Simulation summary

formula & space group & system & method & remark & result \\
\hline
Ga2Ni2YMg & No. 164 & - & r²SCAN & - & density of states within about 0.2 eV of the Fermi level 0.589 states/eV per atom \\
Ni3Ti4 & No. 148 & Hf atom occupying a Ti lattice site (Hf_Ti) (site 1 of 3), substituted fraction x = 1/16 & PBEsol & - & density of states within about 0.4 eV of the Fermi level 1.299 states/eV per atom \\
VHf2S6 & P-31m & - & r²SCAN+rVV10 & - & computed band gap 0.00 eV \\
La8Ge3Se5 & No. 166 & neutral Se vacancy defect (Vac_Se) (site 2 of 3), 32-atom cell, chemical potentials of the pure elements & PBEsol & - & defect formation energy 4.94 eV \\
NiInO3(001) surface & No. 62 & 5.1 Å slab & HSE06 & - & electron affinity 5.68 eV \\
Al3YO6(100) surface & No. 15 & 9.6 Å slab & HSE12s & - & ionization potential 6.15 eV \\
ordered MgGe0.5Si0.5O3(010) surface & No. 14 & 10.1 Å slab & HSE06 & - & ionization potential 7.34 eV \\
Hf2V3Rh & R-3m & neutral V-on-Rh antisite, 24-atom cell & r²SCAN & - & density of states within about 0.4 eV of the Fermi level 1.203 states/eV per atom \\
PdAsS(001) surface & No. 198 & 8.9 Å slab & v2-sregTM & - & density of states within about 0.2 eV of the Fermi level 0.452 states/eV per atom \\
Sn5PbSe2S4 & No. 5 & - & HSE06 & doubtful: it includes the strain energy of another functional's geometry & energy of mixing from PbSn5Se6 and PbSn5S6 in the C2/m structure 4.317 meV/atom \\
Ag4ScY & No. 65 & - & r²SCAN & - & computed band gap 0.00 eV \\
CuPd7P2(100) surface & No. 139 & 7.8 Å slab & r²SCAN+SOC & - & density of states within about 0.2 eV of the Fermi level 0.496 states/eV per atom \\